Simulation summary

orthorhombic ZnMgSiO4 (I212121), +4.5% [010]/[100] shear strain by PBEsol+D3 => electron effective mass 0.36 m_e